{"formula": "epsilon-Hf3N2", "measured": "a = 3.206, c = 23.26 Å (ε, X-ray powder diffraction)", "xc": "DFT-PBE", "a [angstrom]": 3.218, "c-axis lattice parameter [angstrom]": 23.33}
{"formula": "TaMoSSe3", "sg": "P3m1", "case": "under +1% of biaxial strain in the (0001) plane", "xc": "PBE+D3(BJ)", "remark": "doubtful", "DOS near E_F (about ±0.4 eV) [states/eV per atom]": 0.375}